{"compound": "Fe4PdNi7 intermetallic", "space_group": "P-1, triclinic", "system": "v(Ni)^{0} center (site 1 of 4), relative to the pure elements, supercell of 24 atoms", "method": "GGA-PBEsol", "defect formation energy [eV]": 1.73}
{"compound": "Hf4ZnAlN2", "space_group": "P-6m2", "system": "neutral Al vacancy, 32-atom cell, from the pure elements", "method": "HSE", "remark": "doubtful: it includes the strain energy of another functional's geometry", "defect formation energy [eV]": 3.52}
{"compound": "CaMg6In4", "space_group": "P-6m2", "system": "neutral Mg vacancy (11-fold site), 33-atom cell, from the pure elements", "method": "HSE", "remark": "doubtful: it includes the strain energy of another functional's geometry", "defect formation energy [eV]": 0.79}
{"compound": "potassium zinc fluoride (K3ZnF6)", "space_group": "I4/m, tetragonal", "system": "F(i)^{0} center, relative to the pure elements, supercell of 30 atoms", "method": "LDA", "remark": "doubtful: it includes the strain energy of another functional's geometry", "defect formation energy [eV]": -0.54}
{"compound": "strontium ruthenium oxide (SrRuO3)", "space_group": "C2221, orthorhombic", "system": "v(Sr)^{0} center (5-fold site), relative to the pure elements, supercell of 40 atoms", "method": "GGA-PBEsol", "defect formation energy [eV]": 5.57}
{"compound": "titanium rhodium phosphide (TiRhP)", "space_group": "P31m, trigonal", "system": "Rh(Ti)^{0} center, relative to the pure elements, supercell of 27 atoms", "method": "GGA-PBEsol", "defect formation energy [eV]": 1.86}
{"compound": "Ga8Te4Se3S", "space_group": "P1, triclinic", "system": "v(Se)^{0} center (site 3 of 3), relative to the pure elements, supercell of 32 atoms", "method": "PET-OMAD-S (machine-learned potential)", "remark": "doubtful: it includes the strain energy of another functional's geometry", "defect formation energy [eV]": 2.84}
{"compound": "rubidium potassium copper arsenide (RbK3Cu2As2)", "space_group": "Pm, monoclinic", "system": "v(As)^{0} center (8-fold site), relative to the pure elements, supercell of 32 atoms", "method": "r²SCAN+D4", "remark": "doubtful: a label or description may not fit the structure that was computed", "defect formation energy [eV]": 3.89}